When a Sn-for-As substitution in zinc-blende gallium(III) arsenide (charge 0, spin 1/2, about C1 symmetry, nucleus: Ga with 3 As at 2.45 to 2.46 Å and 1 Sn at 2.54 Å, 2.54 Å from the atom with the most spin) is calculated with HSE06 (remark: probably depends on the cell's size; sensitive to the k-mesh; rough, as it's sensitive to the k-mesh; the isotropic part lacks core polarization), the isotropic ⁶⁹Ga hyperfine coupling a is -43.6 MHz and the axial ⁶⁹Ga hyperfine coupling b (A∥ = a + 2b) is -0.85 MHz.
We ran PBEsol on HSE06 geometries on Mg on Ga's site next to S on O's site in beta-Ga2O3 (C2/m) (charge 0, spin 1/2, on the O site with 3 Ga at a mean 1.91 Å and the Ga site with 6 O at a mean 2.00 Å, about C1 symmetry, nucleus: Ga with 5 O at 1.93 to 2.08 Å and 1 S at 2.33 Å, 2.33 Å from the atom with the most spin) (remark: this charge is never the stable one; the isotropic part lacks core polarization) and found that its isotropic ⁶⁹Ga hyperfine coupling a is -35.4 MHz and its axial ⁶⁹Ga hyperfine coupling b (A∥ = a + 2b) is -0.43 MHz.
When a Li-for-Ga substitution complexed with a Ca-for-Ga substitution in wurtzite gallium(III) nitride (charge -2, spin 1/2, about Cs symmetry, nucleus: Ga with 4 N at 1.90 to 1.96 Å, 1.9 Å from the atom with the most spin, mean of 2 alike) is calculated with HSE06 (remark: the isotropic part lacks core polarization), the isotropic ⁶⁹Ga hyperfine coupling a is -105 MHz and the axial ⁶⁹Ga hyperfine coupling b (A∥ = a + 2b) is -1.40 MHz.
When a Si-for-Ga substitution complexed with a Si-for-Ga substitution in cubic gallium(III) phosphide (charge +1, spin 1/2, about C2v symmetry, nucleus: Ga with 4 P at 2.35 to 2.39 Å, 3.78 Å from the atom with the most spin, mean of 4 alike) is calculated with PBEsol on HSE06 geometries (remark: the isotropic part lacks core polarization), the isotropic ⁶⁹Ga hyperfine coupling a is 19.8 MHz and the axial ⁶⁹Ga hyperfine coupling b (A∥ = a + 2b) is -0.51 MHz.